Calculated properties

PBEsol on HSE06 geometries gives F on O's site next to a vacancy of Ga in β-Ga2O3 (C2/m) (charge +1, spin 3/2, on the Ga site with 4 O at a mean 1.84 Å and the O site with 3 Ga at a mean 1.91 Å, about Cs symmetry, nucleus: Ga with 6 O at 1.91 to 2.06 Å, 3.42 Å from the atom with the most spin, mean of 2 alike) (remark: the ground state is unsure; the sign means little, as η is near 1) a ⁶⁹Ga quadrupolar coupling constant CQ of 9.78 MHz.

DD-PBE0 on HSE06 geometries predicts that an Oᵢ center in GaInO₄Zn (P2/m) (Ga and Zn ordered in rows, charge -1, spin 1/2, about Cs symmetry, nucleus: Ga with 5 O at 1.90 to 1.94 Å, 1.92 Å from the atom with the most spin) (remark: this charge is never the stable one; the state is in doubt) has a ⁶⁹Ga quadrupolar coupling constant CQ of 15.9 MHz and a spin-up minus spin-down electron count in the atom's Voronoi cell of -0.003 electrons.

PBEsol on HSE06 geometries predicts that Na on Ga's site in wurtzite GaN (P63mc) (charge +1, spin 3/2, about C3v symmetry, nucleus: Ga with 4 N at 1.93 to 1.94 Å, 1.94 Å from the atom with the most spin, mean of 6 alike) has a ⁶⁹Ga quadrupolar coupling constant CQ of 9.45 MHz and a spin-up minus spin-down electron count in the atom's Voronoi cell of -0.001 electrons.